Ge (Fd$\bar{3}$m), Mn_Ge at a Lomer edge dislocation, Burgers vector 1/2⟨110⟩, line along ⟨110⟩, glide plane (001), core structure: 5/7 ring, one defect per 16.1 Å of line | dielectric-dependent r²SCAN hybrid on r²SCAN geometries (remark: the same calculation in r2SCAN missed its lab check in Si; an electronic state is unsure; the crystal between the cell's cores is strongly sheared) | E$_{bind}$ to the dislocation, positive when bound, E$_{F}$ at 12% of E$_{g}$ from the valence band maximum, q$_{core}$ = -2 and q$_{bulk}$ = 0: 1.11 eV
α-Al$_{2}$O$_{3}$, $\mathrm{Mo_{i}}$ center, spin-polarized, total moment 2 μB at charge state +4 and 3 μB at charge state +3 | hybrid DFT (HSE06) (remark: the same atoms are lower as another defect; an unsure charge correction; from an extrapolated curve; such barriers missed their lab check, and real ones can be far lower) | classical barrier for hole capture at charge state +3 (configuration-coordinate diagram): 0.03 eV
O interstitial at the coincidence-lattice interface between tetragonal-phase MoSi$_{2}$(110) and Ru(0001), most favourable solute site, one atom per 1.24 nm² of interface, 7:19 surface-cell matching, twisted by 4.2°, Ru lattice strained 1.6% and 1.3% | DFT (r2SCAN) (remark: an idealized interface, with no sites tried inside the Ru) | minimum O-Si distance from the solute: 1.75 Å | atoms-in-molecules (AIM) charge of the O solute atom: -1.63 e
(Li, F)-codoped rock-salt MgO (2 Li replacing Mg, 2 F replacing O, 16 formula units), lowest arrangement found, stress-free, space group Fmmm, pseudocubic axes a ≤ b ≤ c, single domain at 0 K and fixed strain | r²SCAN+rVV10 with PBEsol's Born charges and ε∞ (remark: not checked against measurements; r2SCAN+rVV10 misses the rise in permittivity seen in real (Be,Mg)O films) | large-signal permittivity along a over ±1 MV/cm: 9.52 | P$_{a}$(1 MV/cm) − P$_{a}$(0): 0.75 μC/cm2 | volumetric energy density on charging to 1 MV cm⁻¹ along a: 0.38 J/cm³
the gas-phase insertion Nb(CH3)3Cl2 + SiF2 → Nb(SiF2CH3)(CH3)2Cl2 | transition-state theory with Eckart tunneling on ωB97M-V//ωB97X-D3(BJ) (remark: this method missed its lab check on rates; overstated, as the saddle lies below the reactants; may be far slower at low pressure) | log10 k at 100 °C (high-pressure limit, k in cm³ molecule⁻¹ s⁻¹): -13.0 | log10 k at 200 °C (high-pressure limit, k in cm³ molecule⁻¹ s⁻¹): -13.1 | log10 k at 300 °C (high-pressure limit, k in cm³ molecule⁻¹ s⁻¹): -13.1 | log10 k at 400 °C (high-pressure limit, k in cm³ molecule⁻¹ s⁻¹): -13.1
a-SiO$_{2}$ functionalized with OH at 4.1 groups/nm², Si atom (in a molecule with no bond to the surface; bonded to 2 C and 2 Cl) of intact adsorbed SiMe2Cl2, θ = 0.69 nm⁻² | r²SCAN ΔSCF on r²SCAN+rVV10 geometries (remark: its lab check passed, but had no case like this; one small patch, and a learned potential made the glass; the surface is metastable, as it has a lower form) | Si 2p3/2 core-level binding energy (CLBE, from the surface's pre-adsorption vacuum level, aligned to one measured peak): 107.72 eV | binding energy offset of the silicon 2p3/2 photoemission peak from the substrate's own peak: -1.14 eV | initial-state contribution to the Si 2p3/2 core-level shift relative to the substrate peak: -0.75 eV | Si 2p3/2 XPS shift due to final-state effects, measured from the substrate's own peak: -0.39 eV
the reaction CH3OH* → CH2OH* + H* on Ru(10-15) precovered with 0.6 cymene per nm², 1.69 nm² cell, cymene: p-cymene | harmonic transition-state theory on r²SCAN+rVV10//rev-vdW-DF2 (remark: the same calculation in rev-vdW-DF2 missed its lab check on clean surfaces' barriers; the search may have missed a lower arrangement of the layer; any barrier to entering the layer is left out) | log10(reaction probability per collision from the gas) at 300 °C, site blocking by the layer ignored: 0.0
TiN (Fm$\bar{3}$m), vacancy-mediated migration of La, Ti-site substitutional–vacancy pair, vacancy also on the Ti site | optB86b-vdW on r²SCAN geometries (remark: not checked against measurements; activation energies built on it missed their lab check) | 3D migration barrier: 3.48 eV | energy of the highest solute–vacancy exchange transition state above the lowest-energy solute–vacancy pair: 2.27 eV
GaN(10$\bar{1}$0) with one OH on each surface Ga atom and one H on each surface N atom, N atom (in C8H25HfN4; bonded to 2 C and Hf; one of 3 alike) of reacted Hf(NMe2)4 (split into C6H18HfN3 (on O) and C2H7N (with H from the slab, with no bond to the surface)), θ = 1.01 nm⁻² | PBEsol ΔSCF on r²SCAN+rVV10 geometries (remark: not checked against measurements; other products may be lower) | N 1s binding energy minus that of N bonded to 2 C and one Hf in Hf(NMe2)4 gas: -1.42 eV
elementary step SiCl$_{3}$OC(CH$_{3}$)(CHC(CH$_{3}$)(O))(ads) → SiCl$_{2}$OC(CH$_{3}$)(CHC(CH$_{3}$)(O))(ads) + Cl(ads) on NiSi(010) with Ni/Si termination, indexed with axes b < a < c | rev-vdW-DF2 (remark: not checked against measurements; a lower, chelated state may have been missed) | reaction energy with each species adsorbed separately: -1.07 eV
gaseous TaCl2(OH), name: dichloro(hydroxo)tantalum | CCSD(T)//ωB97X-D3(BJ) (remark: not checked against measurements) | vertical detachment energy of the rearranged anion: 1.47 eV
amorphous In-Zn oxide (In:Zn = 2:1), O atom (bonded to 4 In at 2.09 to 2.28 Å), defect-free, quenched sample 6 | LAK on r²SCAN geometries (remark: such values missed their lab check; a learned potential made the glass) | ¹⁷O quadrupole coupling constant (C_Q): -2.30 MHz
OH-terminated m-ZrO$_{2}$($\bar{1}$11) (4.5 bridging OH nm⁻²), Co atom (bonded to 5 C and Co; one of 2 alike) of intact adsorbed dicobalt hexacarbonyl tert-butylacetylene, θ = 0.75 nm⁻² | r²SCAN ΔSCF on r²SCAN+rVV10 geometries (remark: its lab check passed, but had no case like this; its calibration, in a metal, may not carry over; at best metastable, as a reacted form is lower; less sure, as electrons probably drifted into a level that the hole pulls down; less sure for a transition metal in a compound) | Co 2p3/2 core-level binding energy (CLBE, from the surface's pre-adsorption vacuum level, aligned to one measured peak): 786.22 eV
β-Si3N4(0001) with 6.0 F and 6.0 NH per nm², ligand transfer F* + SiCl(CH3)3 → Cl* + SiF(CH3)3, which hands Cl to a top Si atom (originally bonded to 3 N and 1 F), 1.50 nm² cell | rev-vdW-DF2//r²SCAN+rVV10 (remark: r2SCAN+rVV10 missed its lab check on barriers) | E$_{a}$ from the adsorbed state: 2.37 eV | relative energy of the transition state, with the separated reactants as zero: 1.98 eV | reverse barrier from the adsorbed products: 2.24 eV | overall activation energy with desorption included, taken as the largest climb from any state to a later one: 2.37 eV
gaseous CrO2(NEtMe)2, name: bis(ethylmethylamido)dioxochromium | binary-encounter-Bethe (BEB) theory on Hartree-Fock orbitals with an ωB97M-V threshold (remark: not checked against measurements; its ionization threshold is unsure) | total ionisation cross section σ$_{ion}$ for 8 eV electrons: 0.0520 Å² | total ionisation cross section σ$_{ion}$ for 10 eV electrons: 0.432 Å² | total ionisation cross section σ$_{ion}$ for 12 eV electrons: 0.858 Å² | total ionisation cross section σ$_{ion}$ for 15 eV electrons: 2.19 Å² | total ionisation cross section σ$_{ion}$ for 20 eV electrons: 6.94 Å² | total ionisation cross section σ$_{ion}$ for 30 eV electrons: 14.9 Å²
Fe_2 on clean NiAl(110), minimum-energy surface-parallel geometry | r²SCAN+rVV10 | d$_{min}$(Fe-Fe) in the cluster: 2.75 Å | nearest-neighbor distance to a surface Ni atom: 2.27 Å | cluster net charge from Bader analysis: 0.06 e | Hirshfeld-partitioned net spin moment on the supported cluster: 6.6 μ_B | cluster–substrate binding energy excluding the relaxation of the detached cluster (positive = bound): 5.79 eV
surface reaction Al(CH$_{3}$)$_{2}$Cl$_{2}$* → Al(CH$_{3}$)Cl$_{2}$* + CH$_{3}$* on η2 CuAl(001) (Al/Cu termination, b < c < a setting) | rev-vdW-DF2 (remark: this method missed its lab check) | E$_{TS}$ − E$_{IS}$, with the adsorbed reactant as initial state: 0.39 eV
one F atom on free-standing monolayer 1H-WS2 with one S vacancy in the upper face, where it lands from below | HSE06-D3(BJ) on r²SCAN+rVV10 geometries | magnetic moment from the integrated net spin density: 1 μ_B | largest absolute site moment pointing against the main moment, in its PAW sphere: 0.12 μ_B | magnitude of the largest atomic moment in its PAW sphere: 0.45 μ_B | computed band gap at Γ for a periodic sheet of 80 atoms: 1.01 eV
SiCl$_{4}$ adsorbed on Si-terminated PtSi(011) (b < a < c) precovered with 17.7 Pt nm⁻², A = 1.58 nm² | r²SCAN+rVV10//rev-vdW-DF2 (remark: the same calculation in rev-vdW-DF2 missed its lab check on clean surfaces) | energy of adsorption (negative = exothermic): -0.83 eV
reaction Ir(C2H4)2(Cp)* → Ir(C2H4)2* + (Cp)* on Ir(100) | harmonic transition-state theory on RPBE//rev-vdW-DF2 (remark: a bond is so stretched that an adsorbate may be little more than its pieces; DFT didn't follow the whole path) | common logarithm of the rate constant of the back reaction in s⁻¹ per site, at 300 °C and unit coverages: -18.7
Hf substituting for In near the a-HfO$_{2}$/a-In$_{2}$O$_{3}$ interface, 6-coordinated site (all O) in amorphous In$_{2}$O$_{3}$, 3.0 Å away from interface 1 | hybrid DFT (HSE06) (remark: one site in one model; shallow levels aren't counted; includes a wider rearrangement of the stack) | stable charge state at the a-In$_{2}$O$_{3}$ VBM: 3 e | charge state of lowest formation energy at the conduction band minimum of amorphous In$_{2}$O$_{3}$: 1 e
ZB GaAs, $\mathrm{S_{As}}$-$\mathrm{Sn_{Ga}}$ associate, q = 0 | DFT (r2SCAN) | average net Bader charge of 2 gallium atoms at a distance of 5.9 Å from the defect centre: 0.67 e
tetragonal (P42/nmc) ZrO2 with Sc on 12.5% of the cation sites and compensating vacancies on 3.12% of the O sites, clamped to the polar phase's (001) plane at -2% biaxial strain, in its own lowest orientation, one quasi-random Zr28Sc4O62 cell | r²SCAN+rVV10 | cell volume normalized per cation site: 32.89 Å3 | mean in-plane stress (tensile positive): -3.4 GPa
sphalerite (ZnS), $\mathrm{O_{i}}$ center | hybrid DFT (HSE06) | nearest-neighbour O–S distance, charge state +1: 1.55 Å | nearest-neighbour O–S distance, charge state 0: 1.60 Å | nearest-neighbour O–Zn distance, charge state -2: 1.98 Å